According to DFT-r2SCAN, Ga incorporated on the Zn sublattice in wurtzstannite copper zinc germanium sulfide (12.5% Ga substitution) has a unit cell dimension a of 7.464 Å, a unit cell dimension b of 6.477 Å, a c of 6.169 Å, a mean distance between the dopant and its 4 nearest neighbours of 2.309 Å and a volumetric strain based on volume per atom of 0.588 %. At the DFT-HSE06 level, Ti incorporated on the Ge sublattice in ilmenite-type magnesium metagermanate (R-3) (1/8 substitution) (remark: doubtful: it includes the strain energy of another functional's geometry) shows a substitution energy of -4.2 eV. According to PET-OMat-S (machine-learned potential), the Ga<sub>2</sub>Co (010) surface (Cmcm) (12.6 Å slab) has a surface energy per unit area of 1.2 J m-2. According to DFT-PBEsol, the rubidium ozonide (001) surface (P2<sub>1</sub>/c) (3.7 Å slab) has an electron affinity (EA) of 3.7 eV.